Within r2SCAN, O trapped at a vacancy of Mo in Mo2C (Pbcn) (remark: not checked against measurements; the lowest interstitial has a host atom off its site, which may take a high barrier to reach; in the undisturbed crystal it would dissolve less, bind to vacancies more strongly and perhaps move faster; a lower form may have been missed) is found to have a log10 of the vacancy-to-host-atom ratio at which half of the oxygen is trapped at 100 °C of -16.4, a log10 of the vacancy-to-host-atom ratio at which half of the oxygen is trapped at 400 °C of -9.2 and a log10 of the vacancy-to-host-atom ratio at which half of the oxygen is trapped at 800 °C of -5.8.